DFT results

DFT-PBE predicts that ordered Hf0.5Zr0.5SiO4 (I-4) (constrained to the HfZrGe2O8 lattice) has a calculated direct gap Eg,dir of 4.108 eV.
DFT-PBE gives ordered Ba0.5Ca0.5TiO3 (Amm2) (constrained to the BaSrTi2O6 lattice) a calculated direct gap Eg,dir of 2.508 eV.